First-principles data

MoLuO4 [#15] by r²SCAN+U => bulk modulus 175 GPa
GaSb3O6 [#4] by r²SCAN+rVV10 => bulk modulus 32 GPa
Ir6Rh4Ag2Sb8Te7Se9 [#143] by r²SCAN+rVV10 => bulk modulus 119 GPa
AlNa5KAs3 [#2] by DFT (r2SCAN) => bulk modulus 25 GPa